Calculated properties

We ran PBEsol ΔSCF on r2SCAN+rVV10 geometries on a C atom (in C2H5Zn; bonded to 3 H and C) of the adsorbed product of the step ZnEt2 → ZnEt* + Et* on bare (110) face of InP (coverage = 0.68/nm2) (remark: its lab check passed, but had no case like this; the product may have lower forms) and found that its binding energy E<sub>b</sub> of the carbon 1s level with respect to the vacuum level of the surface without adsorbates (calibrated to one measured line) is 289.62 eV. When a C atom (bonded to H, C and Co, and to Ir of the surface) of intact adsorbed dicobalt hexacarbonyl tert-butylacetylene on adsorbate-free Ir (111) facet (coverage = 0.63/nm2) is calculated with PBEsol ΔSCF on r2SCAN+rVV10 geometries (remark: its lab check passed, but had no case like this; partly dissociated, with a bond stretched by over 18%; at best metastable, as a reacted form is lower), the BE(C 1s) relative to the Fermi edge with single-line experimental calibration is 283.65 eV.